DFT results

[ωB97X-D3(BJ)] transition state of the gas-phase protolysis Hf(N(CH3)2)3Cp + HI → Hf(N(CH3)2)3I + CpH, singlet reaction channel: imaginary frequency ν‡ (absolute value) = 44 cm⁻¹, sum of Hirshfeld charges on the atoms of the first reactant = 0.62 e